| compound | symmetry | system | functional | remark | result |
|---|---|---|---|---|---|
| Ti₂Sn | P6₃/mmc | - | OFR2 | - | calculated band-gap energy 0.00 eV |
| ZrSi2-type hafnium digermanide | - | - | r2SCAN+SOC | - | formation energy -0.48 eV per atom |
| CaF2-type cobalt disilicide | - | - | PBEsol | - | lowest optical phonon frequency at Γ (imaginary shown as negative) 340.1 cm⁻¹ |
| Mg2STe | R3m | +4.5% shear strain between [1-100] and [0001] | HSE06 | - | calculated band-gap energy 2.31 eV |
| ZnCdN₁₂ | P1 | - | PET-MAD-S 1.6 (machine-learned potential) | - | Debye temperature from elastic constants 222.5 K |
| SrMgZnGa₂ | I4̄m2 | at 3 GPa | r2SCAN | without LO-TO splitting | highest optical phonon frequency at Γ 265 cm⁻¹ |
| ZnHgGe2O6 | R3 | - | WC | - | calculated smallest direct gap 0.668 eV |
| Zr2GaS4 | P2/m | - | MACE-MPA-0 (machine-learned potential) | without LO-TO splitting | highest optical phonon frequency at Γ 297 cm⁻¹ |
| Cu₃BiSe₄ | P4̄3m | - | LDA | - | calculated band-gap energy 0.00 eV |
| PdAg3 | I4/mmm | - | LDA (VWN) | - | D(E) averaged from about 0.2 eV below to about 0.2 eV above EF 0.290 states/eV per atom |
| TaB | Cmcm | -0.75% uniaxial strain along [001] | optB88-vdW | - | lowest optical phonon frequency at Γ (imaginary shown as negative) 159.3 cm⁻¹ |
| La₂BiSb₂ | Immm | - | AM05+U | - | calculated band-gap energy 0.00 eV |